First-principles data

V₄Mo₅Cr intermetallic (P4/mmm) / r2SCAN / unscreened Drude ħω_p 7.11 eV / minimum unscreened plasma energy over polarizations 6.64 eV / lowest plasmon excitation energy 11.20 eV / quasi-static Q_LSPR (−ε1/ε2) at 633 nm 0.08 / αs (opaque sample) 33 % / visible transmittance T_vis at a film thickness of 10 nm 15 %
Ca₂NiZn intermetallic (R3m) / r2SCAN+rVV10 / unscreened Drude ħω_p 4.49 eV / minimum unscreened plasma energy over polarizations 4.36 eV / lowest plasmon excitation energy 4.87 eV / transparency window width above the plasmon energy 0.00 eV / quasi-static Q_LSPR (−ε1/ε2) at 633 nm 0.82 / αs (opaque sample) 32 %
Au₄Ga₂Sn intermetallic (Cmmm) / r2SCAN / unscreened Drude ħω_p 6.80 eV / minimum unscreened plasma energy over polarizations 6.63 eV / lowest plasmon excitation energy 10.99 eV / quasi-static Q_LSPR (−ε1/ε2) at 633 nm 1.3 / αs (opaque sample) 21 % / visible transmittance T_vis at a film thickness of 10 nm 20 %
Nb5B2Sb (I4/mcm) / r2SCAN / unscreened Drude ħω_p 2.81 eV / minimum unscreened plasma energy over polarizations 2.48 eV / lowest plasmon excitation energy 20.40 eV / αs (opaque sample) 44 % / visible transmittance T_vis at a film thickness of 10 nm 22 % / width of the hyperbolic frequency range 0.00 eV
Mg2Co3Zn (R-3m) / r2SCAN / unscreened Drude ħω_p 5.05 eV / minimum unscreened plasma energy over polarizations 4.97 eV / lowest plasmon excitation energy 13.45 eV / quasi-static Q_LSPR (−ε1/ε2) at 633 nm 0.36 / αs (opaque sample) 35 % / visible transmittance T_vis at a film thickness of 10 nm 29 %
Hf₂Mo intermetallic (I4/mmm) / r2SCAN / unscreened Drude ħω_p 4.81 eV / minimum unscreened plasma energy over polarizations 4.15 eV / lowest plasmon excitation energy 13.62 eV / αs (opaque sample) 44 % / visible transmittance T_vis at a film thickness of 10 nm 30 % / width of the hyperbolic frequency range 0.00 eV
calcium copper antimonide (Ca₆CuSb₂) (P6̄2m) / r2SCAN+rVV10 / unscreened Drude ħω_p 1.63 eV / minimum unscreened plasma energy over polarizations 0.44 eV / lowest plasmon excitation energy 11.57 eV / quasi-static Q_LSPR (−ε1/ε2) at 633 nm 0.32 / αs (opaque sample) 56 % / visible transmittance T_vis at a film thickness of 10 nm 64 %
protactinium plutonium oxide (Pa₃PuO₈) (Pm3̄m) / r2SCAN+U / unscreened Drude ħω_p 1.35 eV / lowest plasmon excitation energy 12.54 eV / αs (opaque sample) 80 % / visible transmittance T_vis at a film thickness of 10 nm 82 % / average imaginary part of the interband relative permittivity (800–2500 nm) 6.7
La₂Fe₂Al intermetallic (P4/mbm) / r2SCAN / unscreened Drude ħω_p 3.51 eV / minimum unscreened plasma energy over polarizations 3.18 eV / lowest plasmon excitation energy 12.87 eV / quasi-static Q_LSPR (−ε1/ε2) at 633 nm 0.24 / αs (opaque sample) 38 % / visible transmittance T_vis at a film thickness of 10 nm 22 %
holmium nickel antimonide (Ho₅Ni₂Sb) (I4/mcm) / r2SCAN / unscreened Drude ħω_p 2.14 eV / minimum unscreened plasma energy over polarizations 2.09 eV / lowest plasmon excitation energy 14.30 eV / quasi-static Q_LSPR (−ε1/ε2) at 633 nm 0.11 / αs (opaque sample) 44 % / visible transmittance T_vis at a film thickness of 10 nm 30 %
LaTiB4 (P6/mmm) / r2SCAN / unscreened Drude ħω_p 5.06 eV / minimum unscreened plasma energy over polarizations 3.43 eV / lowest plasmon excitation energy 21.88 eV / αs (opaque sample) 44 % / visible transmittance T_vis at a film thickness of 10 nm 23 % / width of the hyperbolic frequency range 0.00 eV
CuAuZn₃ intermetallic (P2₁/m) / r2SCAN / unscreened Drude ħω_p 7.14 eV / minimum unscreened plasma energy over polarizations 6.69 eV / lowest plasmon excitation energy 11.62 eV / quasi-static Q_LSPR (−ε1/ε2) at 633 nm 0.52 / αs (opaque sample) 26 % / visible transmittance T_vis at a film thickness of 10 nm 18 %